- InGaO3 (space group Cm), +3% uniaxial strain along [010], other dimensions held: PBE+D3 hole mass (harmonic mean over directions) 3.124 m_e, energy relative to the unstrained cell 7.706 meV/atom, uniaxial stress, positive in tension 6.382 GPa
- AgCuHgI4 (space group P222, orthorhombic): PBE+D3 hole mass (harmonic mean over directions) 0.579 m_e